Computed values

Q: What does r²SCAN give for aluminum replacing phosphorus ($\mathrm{Al_{P}}$) in Ag$_{3}$PSe$_{4}$ (Pmn2$_{1}$, #31) (1 out of 4)?
A: The unit-cell edge length a is 7.948 Å, the cell parameter along the b axis is 7.370 Å, the c-axis lattice parameter is 6.687 Å, the mean dopant–neighbour distance over the 4 closest atoms is 2.376 Å and the per-atom volume change ΔV/V$_{0}$ is 0.431 %.

Q: What does PBEsol give for neutral interstitial boron ($\mathrm{B_{i}}$) in USiSe (I4/mmm, #139) (30-site supercell, all Δμ = 0 relative to the elemental phases)?
A: The formation energy E$_{f}$ is 0.9 eV.

Q: What does PBEsol give for a neutral iron-on-ruthenium antisite defect ($\mathrm{Fe_{Ru}}$) in HfRuFeGa (F$\bar{4}$3m, #216) (32-site supercell, all Δμ = 0 relative to the elemental phases)?
A: The formation energy E$_{f}$ is 0.5 eV.

Task: estimate the r²SCAN result for CdZnSSe(100) surface (Pmn2$_{1}$, #31) (14.2 Å thin film).
Answer: electron affinity (EA) 4.0 eV

Task: estimate the r2SCAN+D3(BJ)-ATM result for oxygen replacing nitrogen ($\mathrm{O_{N}}$) in Zr$_{4}$GaPN$_{2}$ (P$\bar{6}$m2, #187) (1 out of 8).
Answer: substitution energy -1.1 eV

Q: What does HSE06 give for hafnium disulphide (Fd$\bar{3}$m, #227)?
A: The cell volume per atom is 23 Å3/atom.

Task: estimate the TASK result for Nb$_{2}$Si(101) surface (I4/mcm, #140) (5.9 Å thin film).
Answer: mean density of states in a window of roughly ±0.2 eV centred on E$_{F}$ 0.654 states/eV per atom

Task: estimate the MGGAC result for the K2IrCl2Br4(110) surface (C2/m) (film thickness 11.5 Å).
Answer: ionization energy 6.6 eV

Task: estimate the r2SCAN+rVV10 result for Mg3BN3 (P4/mmm).
Answer: onset energy of strong light absorption (abs. coeff. 10/μm) 3.778 eV, optical reflectivity at a wavelength of 589 nm 13.76 %, refractive index n (λ = 589 nm) 2.168, imaginary refractive index (589 nm) 0.138, refractive index n (λ = 193 nm) 2.304 and imaginary refractive index (193 nm) 0.756

Q: What does PET-OMat-S (machine-learned potential) give for a neutral cobalt vacancy ($\mathrm{V_{Co}}$) (site 7 of 7) in PdCo$_{7}$Si$_{2}$Ge$_{2}$ (Pm, #6) (24-site supercell, all Δμ = 0 relative to the elemental phases)?
A: The formation energy E$_{f}$ is 1.5 eV.

Q: What does r2SCAN+D3(BJ) give for sulfur replacing tellurium ($\mathrm{S_{Te}}$) (3-fold site) in rhombohedral bismuth(III) telluride (R$\bar{3}$m, #166) (1 out of 21)?
A: The unit-cell edge length a is 4.374 Å and the mean dopant–neighbour distance over the 3 closest atoms is 2.759 Å.

Q: What does HSE06 give for MnFe$_{3}$PtNi$_{3}$(110) surface (P4mm, #99) (5.5 Å thin film)?
A: The work function Φ is 4.5 eV.

Task: estimate the r²SCAN result for Ru$_{3}$Ga (P6$_{3}$/mmc, #194).
Answer: cell volume per atom 14 Å3/atom

Q: What does r²SCAN give for the (11-20) surface of Ba2RhNi (R3m) (8.5 Å film)?
A: The mean nearest-neighbor separation is 2.704 Å, the film thickness t from the outermost nuclear positions is 6.723 Å and the shortest interatomic contact is 2.347 Å.

Q: What does PBEsol give for Co2Hf3Ge4 (C2/m)?
A: The lowest Γ-point phonon frequency excluding acoustic modes (imaginary reported as negative) is 54.91 1/cm.

Task: estimate the r²SCAN result for chlorine replacing oxygen ($\mathrm{Cl_{O}}$) in A-site-ordered perovskite LaCr$_{4}$Cu$_{3}$O$_{12}$ (1 out of 24) (remark: doubtful).
Answer: mean density of states in a window of roughly ±0.4 eV centred on E$_{F}$ 0.306 states/eV per atom, electron spin polarization in an energy window around E$_{F}$ 78.68 %, total magnetic moment per cell 13 Bohr magnetons and largest single-site spin moment (m$_{max}$) 2.115 Bohr magnetons